Compound, Space group, Case, Method, Remark, Net spin moment of the cell [μB], Largest spin moment on one atom [μB]
Cu₃Gd₃Sb₄, "I4̄3d, no. 220", "Sn dopant on a Sb site, 1 in 16", HISS, -, 85, 7.095
Ba₂PoMnO₆, "Fm3̄m, no. 225", "neutral Mn interstitial, 40-atom cell", TPSS, not the ground state; doubtful, 13, 3.473